compound	case	theory	remark	isotropic component of the tin-119 hyperfine tensor [MHz]	¹¹⁹Sn dipolar hyperfine coupling T (A∥ = a_iso + 2T) [MHz]
rutile tin dioxide	Co_{Sn}, charge +1, spin 1, about C2v symmetry, nucleus: Sn with 6 O at 2.03 to 2.28 Å, 3.92 Å from the atom with the most spin, mean of 2 alike	DD-PBE0 on HSE06 geometries	the ground state is unsure; the isotropic part lacks core polarization	36.5	2.38